Simulation summary

| compound | system | theory | remark | removal energy of the most easily removed site found, with surface species providing any ligands [eV] |
|---|---|---|---|---|
| Ge(100)-(2×1):H (one H on each dimer atom) after adsorbing 2.3 HCl per nm² | removal of one surface atom as GeCl2(g), surface area of 1.28 nm² per cell | rev-vdW-DF2//r2SCAN+rVV10 | not checked against measurements; a rebuilt layer, which a real surface needn't reach; an upper bound | 2.09 |